The reaction O-H* + CoCp2 → O-Co(C5H5)* + CpH (CoCp2 = bis(cyclopentadienyl)cobalt) at a full inhibitor layer of bis(dimethylamino)dimethylsilane (bound by SiMe2(NMe2)2 + H* → SiC4H12N* + C2H7N; 2.1 per nm²), less one molecule per cell, on amorphous SiO2 with 4.1 OH per nm² (1.45 nm² cell, gas at 10 Pa) was studied in transition-state theory on optB88-vdW//r2SCAN+rVV10 (remark: not checked against measurements; from a constrained structure, not a true saddle; one patch of a glass that a learned potential made; the reference layer relaxed to a lower form; the slab has a lower form; with estimated vibrations), where its activation energy for reaction out of the adsorbed state from the Arrhenius equation at 250 °C equals 1.17 eV, its log10(k/s⁻¹) from the adsorbed state at 250 °C equals -0.1, its log10(k_−1/s⁻¹) for the reverse step at 250 °C equals 4.3 and its log10 γ (γ = reaction probability per collision) at 250 °C equals -8.3.